Simulation summary

crystal	symmetry	system	functional	remark	result	measured
HfRh3B	Pm-3m	Zr substituting for Hf, 1 in 7	HSE06	-	substitution energy 0.13 eV	-
Mg4Ag2InGaS8	Amm2	-	mTASK	-	onset of strong absorption (10 per μm) 4.303 eV; reflectance at 589 nm 11.56 %; refractive index at 589 nm 2.030; extinction coefficient at 589 nm 0.000; refractive index at 193 nm 2.300; extinction coefficient at 193 nm 0.888	-
Sb4STe5	-	free-standing 2D crystal	HSE06	-	calculated widest gap near the Fermi level 0.997 eV; calculated gap between filled and empty levels 0.997 eV	-
Pd5Ni	C2/m	-	PBEsol	-	volume 14.0 Å³ per atom	-
Cr3Fe3GeAs2	P-62m	-	HISS	doubtful: the run may have ended in a false, metastable or unconverged electronic or spin state	density of states within about 0.2 eV of the Fermi level 0.209 states/eV per atom; spin polarisation near the Fermi level -31.09 %; largest spin moment on one atom 3.482 μB	-
HfFeRhIn	F-43m	neutral Hf-on-Fe antisite, 32-atom cell	PBEsol+DMFT	-	largest lasting moment of a d shell in the paramagnet 0.819 μB; largest instantaneous moment of a d shell 1.839 μB	-
3C-silicon carbide	F-43m	Si-site vanadium, with 6.25% vanadium	LDA	doubtful: the moment doesn't fit the electron count, so bands are partly filled on this k-mesh	calculated widest gap near the Fermi level 1.584 eV; calculated gap between filled and empty levels 0.000 eV	undoped SiC (β (cubic, 3C), F-43m): band gap = 2.3 eV
(100) InAl2NP2 surface	Imm2	5.6 Å thick film	HSE12s	-	calculated smallest direct gap 1.728 eV	-
(11-20) SrAs surface	P-6m2	9.6 Å thick film	r²SCAN+SOC	-	ionization potential 2.35 eV	-
Sr2CaPt7Al2	R-3m	-	PBEsol	-	density of states within about 0.4 eV of the Fermi level 0.404 states/eV per atom	-
SnTiNb2S8	Cm	sheet, 1 layer	r2SCAN	-	density of states within about 0.2 eV of the Fermi level 0.390 states/eV per atom	-
Hf3TiN4	C2/m	-	r²SCAN+rVV10	-	density of states within about 0.4 eV of the Fermi level 0.352 states/eV per atom	-
RuB (ruthenium monoboride)	-	slab cut parallel to the (11-20) plane, thickness ≈ 7 Å	HSE06	-	work function 4.25 eV	-
(110) Ru2CoNi2Al5 surface	P4mm	4.2 Å thick film	HSE06	-	density of states within about 0.2 eV of the Fermi level 0.402 states/eV per atom	-
FeGe2 (iron digermanide)	-	slab cut parallel to the (100) plane, thickness ≈ 9 Å	r2SCAN	-	net moment 0.64 μB per atom	-
epsilon-dititanium nitride	P4_2/mnm	point defect Ta_Ti, 1/16 substitution	HSE06	-	density of states within about 0.4 eV of the Fermi level 0.341 states/eV per atom	-
KInSe	Cmcm	(110) surface, 11.8 Å film	WC	-	ionization potential 3.91 eV	-
MgZn3S4	Cm	point defect Al_Zn (site 1 of 3), 1/12 substitution	PBEsol	-	substitution energy 1.05 eV	-
BaEuH2Cl2	Imma	-	r2SCAN	-	energy of formation -1.81 eV per atom	-
(010) Ta4Ga2N surface	Pbam	14.7 Å thick film	HSEsol+SOC	-	density of states within about 0.2 eV of the Fermi level 0.377 states/eV per atom	-
Ba3NiO4	R-3c	point defect C_Ni, 1/4 substitution	PBEsol	-	net spin moment of the cell 4 μB; largest spin moment on one atom 0.996 μB	-
(010) HfZr4CN4 surface	Imm2	6.8 Å thick film	r2SCAN	-	work function 2.32 eV	-
ZnInSiN3	Cc	-	PET-MAD-S 1.6 (machine-learned potential)	-	volume 11.8 Å³ per atom	-
HfTiMoCu	P4mm	-	r2SCAN	-	lattice constant a 3.252 Å; lattice constant c 6.171 Å; density 9.816 g/cm³; mean distance to the nearest neighbour 2.739 Å; shortest distance between two atoms 2.693 Å	-